Calculated properties

At the r2SCAN meta-GGA level, the (11-21) surface of HfNbMn3Zn in P63mc shows a surface energy of 2.17 J/m2. According to DFT (PBEsol), YTaVFe3 in #160 has a largest atomic moment of 1.16 μB, a magnetisation of 0.00 T, a size of the spin polarisation at Fermi level of 0.00 % and a lead of parallel spins over the best other order of -13 meV per magnetic atom. At the r2SCAN meta-GGA level, BCN in #44 shows a bulk modulus of 403 GPa. At the r2SCAN+U+rVV10 level, Mg3Co9Si16O39(CN)F9 in #1 shows a volume of 11.8 Å³/atom.